Calculated properties

At the r2SCAN+U level, TaMnBa2O6 (I4/mmm) (calculated at 600 K) shows a frequency below which heat is carried in 100 nm grains (50%) of 92 cm-1 and a frequency below which heat is carried in 100 nm grains (90%) of 335 cm-1.
At the r²SCAN level, NbMg2LaN4 (Pmn21) (calculated at 600 K) shows a lattice thermal conductivity of 4.2 W/(m K), an isotopically pure lattice thermal conductivity of 4.2 W/(m K), a lattice thermal conductivity in 100 nm grains of 2.8 W/(m K), a lattice thermal diffusivity of 1.6 mm²/s, an isochoric heat capacity of 2.55 MJ/(m³ K) and a heat capacity weighted anharmonic linewidth percent of frequency of 2.7.
At the r²SCAN level, Eu2CN2Cl2 (C2/m) (calculated at 300 K) shows a lattice thermal conductivity within one 100 nm grain (a) of 2.9 W/(m K), a lattice thermal conductivity within one 100 nm grain (b) of 2.7 W/(m K) and a lattice thermal conductivity within one 100 nm grain (c) of 1.9 W/(m K).
At the HSE06 with spin–orbit coupling level, hole transport in Ba4O3F2 (C2/m) (remark: The holes are so heavy that they may hop rather than move in bands, which the calculation assumes) shows a highest power factor over relaxation time (300 K) of 8.9 ×10¹⁰ W/(m K² s), a highest power factor over relaxation time (600 K) of 11 ×10¹⁰ W/(m K² s) and a highest power factor over relaxation time (900 K) of 11 ×10¹⁰ W/(m K² s).
At the r2SCAN+rVV10 level, LiGaN4H8 (P21) shows an energy above hull of 6 meV/atom, a cohesive energy of 3.52 eV/atom and a density of 1.97 g/cm³.
According to r²SCAN, YScO4 (Cm) (calculated at 600 K) has a median free path (heat carriers) of 15 nm, a median speed (heat carriers) of 3.9 km/s and a median lifetime (heat carriers) of 3.3 ps.
At the PBEsol level, Tl3Eu (P63/mmc) shows a plasma energy (carriers by spin, each) of 2.9 eV, a states at Fermi level (carriers by spin, each) of 0.36 per eV per atom, an electron phonon coupling lambda (carriers by spin, each) of 0.51 and a transport electron phonon coupling (carriers by spin, each) of 0.52.
According to r2SCAN+U, CrCuF5 (C2/m) (remark: has imaginary modes) has a most imaginary phonon frequency of -69 cm-1, a highest phonon frequency of 730 cm-1 and a highest longitudinal phonon frequency at gamma of 730 cm-1.
According to r²SCAN, Lu2Ba3O7 (I4/mmm) has a percent change of axes for 1 percent of volume (a) of 0.34 and a percent change of axes for 1 percent of volume (c) of 0.32.
At the r2SCAN+rVV10 level, aluminium monoselenide (P63/mmc) (remark: without LO-TO splitting) shows a highest zone-center phonon frequency of 461 cm⁻¹.
According to HSE06 with spin–orbit coupling, conduction electrons in InSbSe (Pm) has a highest power factor over relaxation time (300 K) of 8.2 ×10¹⁰ W/(m K² s), a highest power factor over relaxation time (600 K) of 27 ×10¹⁰ W/(m K² s) and a highest power factor over relaxation time (900 K) of 48 ×10¹⁰ W/(m K² s).
At the r²SCAN level, potassium hydrogen phosphoramidate (P21/c) shows a rms displacement along one axis at 298 K (K) of 0.131 Å, a rms displacement along one axis at 298 K (P) of 0.106 Å, a rms displacement along one axis at 298 K (O) of 0.132 Å, a rms displacement along one axis at 298 K (N) of 0.119 Å and a rms displacement along one axis at 298 K (H) of 0.163 Å.